Calculated properties

crystal & symmetry & case & theory & remark & enthalpy of formation [eV/atom] \\
\hline
NbPt2SeS2Te3 & Cm & - & r2SCAN+rVV10 & - & -0.46 \\
BeZn3S4 & P-43m & - & HSE06 hybrid DFT & - & -0.98 \\
Bi4YIn3O12 & P1 & - & rSCAN & doubtful: it includes the strain energy of another functional's geometry & -1.84 \\
In2SnSe3 & P21/m & - & PET-OMat-S (machine-learned potential) & - & -0.41 \\
ordered In0.75Al0.25As0.5Sb0.5 & R3m & - & SOGGA & - & -0.06 \\
ScBi2Se3SCl & Cm & - & DFT (PBEsol) & - & -0.92 \\
In3P2As & Pmm2 & - & PET-OMat-S (machine-learned potential) & - & -0.23 \\
Pt3S2Te4 & - & sheet & SCAN & doubtful: it includes the strain energy of another functional's geometry & -0.45 \\
stannite Cu2ZnGeSe4 & I-42m & - & PET-MAD-S 1.6 (machine-learned potential) & - & -0.44 \\
LaPdGaAl & R3m & - & PET-OMAD-S (machine-learned potential) & - & -0.73 \\
Ca2Sr6NiPd & Amm2 & - & optB86b-vdW & doubtful: it includes the strain energy of another functional's geometry & -0.15 \\
LiZrAu4 & F-43m & - & rSCAN & doubtful: it includes the strain energy of another functional's geometry & -0.22 \\
SrMgPt2Si2 & P-3m1 & - & HSE06 hybrid DFT & doubtful: it includes the strain energy of another functional's geometry & -0.91 \\
SnPb5S3TeSe2 & Cm & - & r2SCAN meta-GGA & - & -0.58 \\
ZrAg2 & I4/mmm & - & DFT (PBEsol) & - & -0.10 \\
NiCuZnAl & F-43m & - & r2SCAN meta-GGA & - & -0.33 \\